EV93 gives monoclinic Ni17Si [C2/m] (pair arrangement: intermediate) a density of states within about 0.4 eV of the Fermi level of 1.460 states/eV per atom, a spin polarisation near the Fermi level of -62.61 %, a net spin moment of the cell of 17.29 μB and a largest spin moment on one atom of 0.648 μB.
r2SCAN meta-GGA gives hexagonal Nb2BAs [P6_3/mmc] a density of states within about 0.4 eV of the Fermi level of 0.283 states/eV per atom.
WC gives a neutral S interstitial in CoAsS [Pmn21] (24-atom cell) a density of states within about 0.4 eV of the Fermi level of 0.357 states/eV per atom, a spin polarisation near the Fermi level of -4.47 %, a net spin moment of the cell of 0.579 μB and a largest spin moment on one atom of 0.400 μB.
HSE06 hybrid DFT gives trigonal La6RhSb2 [P31m] a density of states within about 0.4 eV of the Fermi level of 0.943 states/eV per atom.
r2SCAN meta-GGA predicts that Zn on the Cu site in hexagonal Co4NiCu [P-6] (1 out of 6) has a density of states within about 0.4 eV of the Fermi level of 0.815 states/eV per atom, a spin polarisation near the Fermi level of -65.67 % and a largest spin moment on one atom of 1.906 μB.
GGA-PBEsol predicts that a neutral Ga monovacancy (site 3 of 3) in tetragonal Sr2PtZn3Ga4 [P-4m2] (supercell of 30 atoms) has a density of states within about 0.4 eV of the Fermi level of 0.442 states/eV per atom.
HSE06 hybrid DFT predicts that neutral Al on the Sb site in trigonal ordered In0.5Al0.5P0.5Sb0.5 [P3m1] (supercell of 36 atoms) has a density of states within about 0.4 eV of the Fermi level of 0.101 states/eV per atom.
r²SCAN+rVV10 predicts that a neutral Ti monovacancy (site 2 of 2) in tetragonal Ti2Mn2Ir2ZnAl [P-4m2] (supercell of 32 atoms) has a density of states within about 0.4 eV of the Fermi level of 0.558 states/eV per atom, a spin polarisation near the Fermi level of 6.85 %, a net spin moment of the cell of 31.46 μB and a largest spin moment on one atom of 4.005 μB.
r2SCAN meta-GGA gives P substituting for C in Hf2PbC [P63/mmc] (1 in 8) a density of states within about 0.4 eV of the Fermi level of 0.381 states/eV per atom.
DFT-LDA predicts that a neutral Ca self-interstitial in monoclinic CaLa5Au6 [C2/m] (supercell of 24 atoms) has a density of states within about 0.4 eV of the Fermi level of 0.846 states/eV per atom.
HSE06 hybrid DFT gives rhombohedral VMo7 [R-3m] a density of states within about 0.4 eV of the Fermi level of 0.412 states/eV per atom.
DFT-LDA predicts that P substituting for N (site 2 of 5) in Zr3Ti5N8 [F222] (1 in 16) has a density of states within about 0.4 eV of the Fermi level of 0.424 states/eV per atom.
r²SCAN+SOC predicts that Pb on the Ag site in tetragonal LaAu4Ag2 [I4/mmm] (12.5% Pb-doped) has a density of states within about 0.4 eV of the Fermi level of 0.414 states/eV per atom.
r2SCAN meta-GGA gives a neutral Nb monovacancy in triclinic NbWS4 [P1] (supercell of 36 atoms) a density of states within about 0.4 eV of the Fermi level of 0.484 states/eV per atom.
BEEF-vdW predicts that tetragonal YPt2Cu [I4/mmm] has a density of states within about 0.4 eV of the Fermi level of 0.340 states/eV per atom.
DFT-LDA gives a neutral B interstitial in Au5InGe [P4/mmm] (28-atom cell) a density of states within about 0.4 eV of the Fermi level of 0.319 states/eV per atom.
rVV10 predicts that Co substituting for Ti in 1T-TiTe2 [P-3m1] (1 in 9) has a density of states within about 0.4 eV of the Fermi level of 0.580 states/eV per atom.
optB88-vdW gives orthorhombic Sr2AuZn4Ge3 [C222] a density of states within about 0.4 eV of the Fermi level of 0.331 states/eV per atom.
OFR2 predicts that Ge on the Al site (13-fold site) in monoclinic Rh2CuAl8 [C2/m] (1 out of 24) has a density of states within about 0.4 eV of the Fermi level of 0.272 states/eV per atom.
r2SCAN meta-GGA gives monoclinic In3N2As [Cm] a density of states within about 0.4 eV of the Fermi level of 0.068 states/eV per atom.
HSE06 hybrid DFT gives TiV3O8 [P1] a density of states within about 0.4 eV of the Fermi level of 0.000 states/eV per atom and a largest spin moment on one atom of 0.835 μB.
GGA-PBEsol gives Sb on the S site (site 1 of 2) in orthorhombic UScS3 [Cmcm] (16.7% Sb-doped) a density of states within about 0.4 eV of the Fermi level of 1.262 states/eV per atom, a spin polarisation near the Fermi level of 74.18 %, a net spin moment of the cell of 4.489 μB and a largest spin moment on one atom of 1.889 μB.
v2-sregTM predicts that rhombohedral Zr4NbCN4 [R3m] has a density of states within about 0.4 eV of the Fermi level of 0.355 states/eV per atom.
vdW-DF2 predicts that a neutral Ti vacancy in TiPt6In [P4/mmm] (32-atom cell) has a density of states within about 0.4 eV of the Fermi level of 0.643 states/eV per atom.